We ran harmonic transition-state theory on rev-vdW-DF2 on the reaction Mo((CH3)3CN)2(CH3NCH2)(N(CH3)2)* → Mo((CH3)3CN)2(N(CH3)2)* + CH3NCH2* on Mo(321) (remark: this method missed its lab check on barriers) and found that its log10 of the rate constant of the forward reaction in s⁻¹ at 200 °C is 6.9, its log10 of the rate constant of the forward reaction in s⁻¹ at 300 °C is 8.0, its log10 of the rate constant of the forward reaction in s⁻¹ at 400 °C is 8.7 and its log10 k_b (s⁻¹ per site, unit coverages) at 300 °C is -5.6. When the surface step CH2CHCH* + O* → CH2CHC* + OH* on the (211) face of iridium is calculated with harmonic transition-state theory on r2SCAN+rVV10//rev-vdW-DF2 (remark: the same calculation in rev-vdW-DF2 missed its lab check on barriers; a much lower path may exist), the 200 °C forward rate constant per site at unit coverages, log10(k/s⁻¹) is -6.3, the 300 °C forward rate constant per site at unit coverages, log10(k/s⁻¹) is -3.0, the 400 °C forward rate constant per site at unit coverages, log10(k/s⁻¹) is -0.6 and the log10 k_b (s⁻¹ per site, unit coverages) at 300 °C is -4.2. We ran harmonic transition-state theory on r2SCAN+rVV10//rev-vdW-DF2 on the reaction CH3C(C)CHCC* → CH3C(C)CHC* + C* on Ru(0001) precovered with 11.8 O per nm² (1.02 nm² cell) (remark: the same calculation in rev-vdW-DF2 missed its lab check on clean surfaces' barriers) and found that its log10 of the rate constant of the forward reaction in s⁻¹ at 200 °C is -7.0, its log10 of the rate constant of the forward reaction in s⁻¹ at 300 °C is -3.5, its log10 of the rate constant of the forward reaction in s⁻¹ at 400 °C is -1.1 and its log10 k_b (s⁻¹ per site, unit coverages) at 300 °C is 4.7. When the formation of C* and O* from surface-bound CO on the (111) facet of Rh with preadsorbed C at an areal density of 4.0 nm⁻² (A = 1.01 nm²) is calculated with harmonic transition-state theory on RPBE//rev-vdW-DF2 (remark: the layer rearranges into a higher form than its reference, and a lower one may exist), the log10 of the rate constant of the forward reaction in s⁻¹ at 200 °C is -25.7, the log10 of the rate constant of the forward reaction in s⁻¹ at 300 °C is -19.2, the log10 of the rate constant of the forward reaction in s⁻¹ at 400 °C is -14.6, the log10 k_b (s⁻¹ per site, unit coverages) at 300 °C is -0.7 and the log10(reaction probability per collision from the gas) at 300 °C, site blocking by the layer ignored is -23.0. We ran harmonic transition-state theory on optB88-vdW//rev-vdW-DF2 on splitting of CHNH2* into NH2* + CH* on the mixed nickel/silicon-terminated NiSi(111) surface (remark: the same calculation in rev-vdW-DF2 missed its lab check on barriers) and found that its log10 of the rate constant of the forward reaction in s⁻¹ at 200 °C is 7.6, its log10 of the rate constant of the forward reaction in s⁻¹ at 300 °C is 8.7, its log10 of the rate constant of the forward reaction in s⁻¹ at 400 °C is 9.5 and its log10 k_b (s⁻¹ per site, unit coverages) at 300 °C is 1.1. We ran harmonic transition-state theory on rev-vdW-DF2 on CH3CH2CH3* → CH3CH2CH2* + H* on the Si-terminated NiSi2(111) surface (remark: this method missed its lab check on barriers) and found that its log10 of the rate constant of the forward reaction in s⁻¹ at 200 °C is -3.2, its log10 of the rate constant of the forward reaction in s⁻¹ at 300 °C is -0.6, its log10 of the rate constant of the forward reaction in s⁻¹ at 400 °C is 1.3, its log10 k_b (s⁻¹ per site, unit coverages) at 300 °C is -3.5 and its log₁₀ of the surface reaction probability per collision from the gas phase at 300 °C is -13.5. We ran harmonic transition-state theory on r2SCAN+rVV10//rev-vdW-DF2 on *Al(CH3)2 → *Al(CH3) + *CH3 on the Al-terminated (110) facet of Al3Ta (remark: the same calculation in rev-vdW-DF2 missed its lab check on barriers; no saddle was found on the path) and found that its log10 of the rate constant of the forward reaction in s⁻¹ at 200 °C is 10.3, its log10 of the rate constant of the forward reaction in s⁻¹ at 300 °C is 11.1, its log10 of the rate constant of the forward reaction in s⁻¹ at 400 °C is 11.7 and its log10 k_b (s⁻¹ per site, unit coverages) at 300 °C is 13.1. We ran harmonic transition-state theory on RPBE//rev-vdW-DF2 on the transfer of an N,N'-diisopropylacetamidinato ligand from Al(iPr-amd)(C2H5)2* to the Al/Co-terminated CoAl(110) surface, leaving Al(C2H5)2* (iPr-amd: N,N'-diisopropylacetamidinate) (remark: the reactant is unbound in this method, so this means little) and found that its log10 of the rate constant of the forward reaction in s⁻¹ at 200 °C is 13.0, its log10 of the rate constant of the forward reaction in s⁻¹ at 300 °C is 13.1 and its log10 of the rate constant of the forward reaction in s⁻¹ at 400 °C is 13.1. When the reaction cyclo[C(CH2CH3)(SiI)CHCHCHCH]* → (EtCp)* + SiI* on Ru/Si-terminated CsCl-type RuSi(110) is calculated with harmonic transition-state theory on RPBE//rev-vdW-DF2, the log10 of the rate constant of the forward reaction in s⁻¹ at 200 °C is 7.5, the log10 of the rate constant of the forward reaction in s⁻¹ at 300 °C is 8.6, the log10 of the rate constant of the forward reaction in s⁻¹ at 400 °C is 9.4 and the log10 k_b (s⁻¹ per site, unit coverages) at 300 °C is 8.4. When the decomposition of chemisorbed or physisorbed CH3C(CH)NH to surface-bound CH3C(CH)N and H on Al/Ni-terminated NiAl(110) is calculated with harmonic transition-state theory on rev-vdW-DF2 (remark: this method missed its lab check on barriers), the log10 of the rate constant of the forward reaction in s⁻¹ at 200 °C is 0.2, the log10 of the rate constant of the forward reaction in s⁻¹ at 300 °C is 2.4, the log10 of the rate constant of the forward reaction in s⁻¹ at 400 °C is 3.9 and the log10 k_b (s⁻¹ per site, unit coverages) at 300 °C is 3.2. We ran harmonic transition-state theory on RPBE//rev-vdW-DF2 on the decomposition of chemisorbed or physisorbed CH2CHCCH to surface-bound CHCHCCH and H on Co/Si-terminated CoSi2(110) and found that its log10 of the rate constant of the forward reaction in s⁻¹ at 200 °C is 6.5, its log10 of the rate constant of the forward reaction in s⁻¹ at 300 °C is 7.6, its log10 of the rate constant of the forward reaction in s⁻¹ at 400 °C is 8.4, its log10 k_b (s⁻¹ per site, unit coverages) at 300 °C is 7.2 and its log₁₀ of the surface reaction probability per collision from the gas phase at 300 °C is 0.0. We ran harmonic transition-state theory on RPBE//rev-vdW-DF2 on the surface reaction Ti(N(CH3)2)2Cl2(ads) + AlCl3(ads) → Ti(N(CH3)2)2Cl(ads) + AlCl4(ads) on aluminum-terminated γ-TiAl(110) (remark: further bonds break past the saddle) and found that its 200 °C forward rate constant per site at unit coverages, log10(k/s⁻¹) is -0.4, its 300 °C forward rate constant per site at unit coverages, log10(k/s⁻¹) is 1.8, its 400 °C forward rate constant per site at unit coverages, log10(k/s⁻¹) is 3.4 and its log10 k_b (s⁻¹ per site, unit coverages) at 300 °C is 3.4. We ran harmonic transition-state theory on rev-vdW-DF2 on the formation of Al(Cp)* and N(CH3)2* from Al(N(CH3)2)(Cp)* over the mixed Al/Ir-terminated (110) facet of IrAl (remark: this method missed its lab check on barriers; the barrier may be far too high, as the path may not begin at the reactant's lowest pose) and found that its log10 of the rate constant of the forward reaction in s⁻¹ at 200 °C is 0.6, its log10 of the rate constant of the forward reaction in s⁻¹ at 300 °C is 2.8, its log10 of the rate constant of the forward reaction in s⁻¹ at 400 °C is 4.5 and its log10 k_b (s⁻¹ per site, unit coverages) at 300 °C is 6.5.